DFT results

- TiB2 [P6/mmm], F migration by the interstitial mechanism: PBEsol on rescaled r2SCAN geometries (remark: not checked against measurements) migration energy Em within the (001) plane excluding ZPE 1.24 eV, ZPE-corrected (001) in-plane migration barrier (ZPE from r2SCAN) 1.21 eV
- amorphous Ga2O3, O atom (bonded to 3 Ga at 1.85 to 1.91 Å) (the lower in coupling of 2 such), defect-free quenched configuration #6: LAK on r2SCAN geometries (remark: such values missed their lab check; a learned potential made the glass) ¹⁷O quadrupolar coupling constant C_Q 5.48 MHz